Computed values

Hg2CrO4 (space group C2/c) / PBEsol / mh* (harmonic average over directions) 0.574 m_e
rhombohedral MgCdGe₂O₆ (space group No. 146) / LDA / mh* (harmonic average over directions) 2.071 m_e
monoclinic Al₂ScInN₄ (space group No. 10), under uniaxial strain of +1.6% in the [001] direction / SCAN (remark: doubtful) / mh* (harmonic average over directions) 0.680 m_e
cubic AlN (space group No. 216), under biaxial strain of -1% in the (111) plane / GLLB-SC / mh* (harmonic average over directions) 0.612 m_e
8H-ZnS / LDA / mh* (harmonic average over directions) 0.363 m_e [expt.: ZnS (phase not stated): hole mass 0.58 m_e]
monoclinic Cd₃ZnS₃Se (space group No. 6) / GLLB-SC / mh* (harmonic average over directions) 0.384 m_e
orthorhombic YScAl₂N₄ (space group No. 25), -3% biaxial strain in (001), no Poisson relaxation / PBE / mh* (harmonic average over directions) 0.429 m_e / ΔE vs. the undeformed cell 32.12 meV per atom / average in-plane stress (tensile positive) -16.50 GPa
rhombohedral NaSbF₄ (space group No. 166) / rev-vdW-DF2 (remark: doubtful) / mh* (harmonic average over directions) 2.977 m_e
tetragonal KAlF₄ (space group No. 119) / PBEsol / mh* (harmonic average over directions) 3.582 m_e
monoclinic ScGa₄Al₃N₈ (space group No. 6) / r2SCAN / mh* (harmonic average over directions) 0.758 m_e
tetragonal Ca₂ZrTiO₆ (space group No. 123) / PBEsol+U (remark: doubtful) / mh* (harmonic average over directions) 1.436 m_e
monoclinic K₂Y₂S₃O (space group No. 6) / r2SCAN / mh* (harmonic average over directions) 0.712 m_e
orthorhombic PAsO₄ (space group No. 62), under biaxial strain of -0.8% in the (001) plane / rev-vdW-DF2 / mh* (harmonic average over directions) 2.726 m_e
monoclinic SnSi₄C₅ (space group No. 8), under uniaxial strain of +0.5% in the [010] direction / GFN1-xTB (tight binding) (remark: doubtful) / mh* (harmonic average over directions) 0.931 m_e
MnBr2 (space group C2/m) / rVV10 (remark: doubtful) / mh* (harmonic average over directions) 1.424 m_e
SnSrTi2O6 (space group Amm2) / revPBE / mh* (harmonic average over directions) 1.700 m_e